Computed values

- amorphous InGaZnO4, In atom (bonded to 5 O and 1 H; to 6 O without the defect; 2.13 Å from the defect) at an O vacancy holding one H (charge +1; as H on metal; the missing O was bonded to 2 In, 1 Ga and 1 Zn; nearest metals Ga at 1.7 Å, In at 2.4 Å, Zn at 2.6 Å, In at 2.8 Å and Zn at 3.2 Å): HSE06 on r²SCAN geometries (remark: such values missed their lab check, which had only other elements; a learned potential made the glass) ¹¹⁵In quadrupolar coupling constant C_Q 212 MHz
- ferroelectric o-phase (Pca21) ZrO$_{2}$ (001) layer between two grounded Zr (0001) contacts, 8 cation planes thick, hcp Zr strained to fit the film, abrupt single-domain model, polarization counted from cubic fluorite: TASK on r²SCAN+rVV10 geometries (remark: the same calculation in HSE06 missed its lab check; the electrode is strained by up to 6.2%; an electrode reconstructed) electron Schottky barrier height with polarization pointing away from the interface 0.78 eV, Φ$_{n}$ (P pointing toward the interface) 0.92 eV, Schottky barrier for holes Φ$_{Bp}$ (P away from the contact) 4.30 eV, Schottky barrier for holes Φ$_{Bp}$ (P toward the contact) 4.16 eV
- gas-phase reaction Ir(EtCp)(CO)2 → Ir(EtCp)(CO) + CO: a collision-limit estimate on CCSD(T)//PBE0-D3(BJ) with Lindemann falloff (remark: not checked against measurements; a ground state's spin is unsure; the products need a change of spin) log10(k$_{max}$ / s⁻¹) at 300 °C in 100 Pa N$_{2}$, with k$_{max}$ an upper bound on the rate constant -6.9
- gaseous TaCl4(OMe), name: tetrachloro(methoxo)tantalum: ωB97M-V without VV10//ωB97X-D3(BJ) dipole moment μ 3.97 D
- a-InGaZnO (In:Ga:Zn = 3:1:2), O atom (bonded to 2 In and 1 Ga at 1.85 to 2.07 Å), defect-free, quenched sample 1: r²SCAN with semicore states (remark: such values missed their lab check; a learned potential made the glass) ¹⁷O quadrupolar coupling constant C_Q 3.10 MHz
- Mo(cyclo[CCHCHCHCHCH]) adsorbed on Mo/Si-terminated tetragonal MoSi2(110): RPBE//rev-vdW-DF2 (remark: the same calculation in rev-vdW-DF2 missed its lab check) E$_{form}$ (ref. Mo(s), CH$_{4}$(g), H$_{2}$(g)) 8.16 eV
- cubic scandium sesquioxide, v$_{O}$ center, in its lowest form at each charge: HSE (remark: not checked against measurements) relaxation volume of the defect with charge 0 0.1 Å³, minimum dE_f/dε over defect orientations for biaxial tensile strain in the (001) plane, charge state 0 -8 meV/%, largest (most positive or least negative) strain derivative of the formation energy among defect orientations, (001) biaxial tension, q = 0 8 meV/%, rate of change of the formation energy with uniaxial-stress tensile strain along [110], q = 0, lowest value over orientations -9 meV/%, maximum ∂E$_{form}$/∂ε over orientations, uniaxial tension along [110] with lateral relaxation, charge state 0 4 meV/%
- monoclinic (P21/c) Hf0.5Zr0.5O2 with Y on 12.5% of the cation sites, Ge on 6.25% of the cation sites and compensating vacancies on 3.12% of the O sites, stress-free, one quasi-random Hf13Zr13Y4Ge2O62 cell: HSE (remark: not checked against measurements) calculated band gap E$_{g}$ (counting any defect levels) 5.22 eV